DFT results

| crystal | case | method | remark | Marcus barrier for electron capture in charge state +1 [eV] |
|---|---|---|---|---|
| Si | selenium on a lattice site neighboring bismuth on a lattice site (Se<sub>Si</sub>–Bi<sub>Si</sub>), N↑ − N↓ equivalent to 0 μB at q = +1 and 1 μB at q = 0 | DD-r2SCAN | it has rearranged away from the named sites; such barriers missed their lab check, and real ones can be far lower | 0.14 |